LDA predicts that CuSbBr<sub>4</sub> [P2/m] (under an applied pressure of 4 GPa) has a calculated energy gap of 0.8 eV.

PET-OMAD-S (machine-learned potential) predicts that ordered Ge<sub>0.75</sub>Si<sub>0.25</sub> [P-6m2] ([0001] axis strained uniaxially by -1%) has a volume per atom of 22 Å3/atom.

vdW-DF-cx predicts that Co<sub>2</sub>NiAl<sub>6</sub> [P-3m1] has a near-Fermi-level density of states (DOS, window half-width ≈ 0.2 eV) of 0.616 states/eV per atom.

PBE predicts that ordered Ga<sub>1.5</sub>Al<sub>0.5</sub>O<sub>3</sub> [Cm] (-0.5% (100) biaxial strain) has a strain energy per atom of 0.441 meV per atom and a direction-averaged in-plane stress σ<sub>ip</sub> (positive for tension) of -1.220 GPa.

EAM (force field) gives PtPd2Ni [Pmm2] a polycrystalline shear modulus in the Voigt-Reuss-Hill approximation of 58.44 GPa, a Young's modulus (Voigt–Reuss–Hill average) of 161.1 GPa, a Voigt-Reuss-Hill Poisson ratio ν<sub>VRH</sub> of 0.378, a speed of sound (longitudinal, polycrystalline) of 4.613 km s⁻¹, a polycrystalline shear wave velocity of 2.041 km s⁻¹ and an elastic-constant Debye temperature T<sub>D</sub> of 285.9 K.

PBE+D3(BJ) gives Si<sub>5</sub>C<sub>3</sub> [R3m] a cell parameter a of 2.718 Å, a lattice parameter c of 42.38 Å, a D<sub>calc</sub> of 3.243 g/cm3, an average nearest-neighbor distance ⟨d<sub>NN</sub>⟩ of 1.880 Å, a shortest Si nearest-neighbour distance of 1.763 Å and a longest Si bond length in the first coordination shell of 2.794 Å.

CHGNet 0.3.0 (machine-learned potential) gives ReMoN<sub>2</sub>O<sub>2</sub> [Pc] a volume per atom of 11 Å3/atom.

PBEsol gives ordered Mg<sub>0.5</sub>Zn<sub>0.5</sub>Se<sub>0.5</sub>Te<sub>0.5</sub> [P3m1] (remark: without LO-TO splitting) a highest optical phonon frequency at Γ of 274 cm-1.